DFT results

Th4Pt3AuCdBi in No. 6 / r2SCAN / theoretical band gap 0.00 eV
Ti3BC in No. 63 / r2SCAN / theoretical band gap 0.00 eV
Li2Mn(CO3)2(O2) in No. 2 / r2SCANh / theoretical band gap 2.33 eV
Ac2MgAgSbAs2 in No. 160 / HSE06 / theoretical band gap 0.69 eV
perfluoromethane phase II / DD-RSH-CAM / theoretical band gap 17.84 eV
Be23Si3P14 in Pm / HSE06 / theoretical band gap 0.68 eV
AcBiOS2 in P4/nmm / HSE06 with spin-orbit coupling / theoretical band gap 0.75 eV
FeSnSe2O6 in No. 2 / r2SCAN+U+rVV10 / theoretical band gap 0.74 eV
YFe2BeSi in No. 107 / r2SCAN / theoretical band gap 0.00 eV
Zr3MoN6 in No. 33 / r2SCAN / theoretical band gap 1.37 eV
TaNb3Be4B4 in Pmm2 / HSE06 / theoretical band gap 0.00 eV
Na10Ni7Al12O36 in No. 12 / HSE06 / theoretical band gap 3.20 eV
ZrNbAl in No. 47, spin polarization neglected / r2SCAN / theoretical band gap 0.00 eV
AlPO4 in P42/mmc / r2SCAN / theoretical band gap 3.91 eV; vs experiment: AlPO4 (phase not stated): optical gap = 8.1 eV
Ra4Bi2O9 in P-1 / r2SCAN / theoretical band gap 1.14 eV
YSc3O6 in No. 11 / HSE06 / theoretical band gap 4.27 eV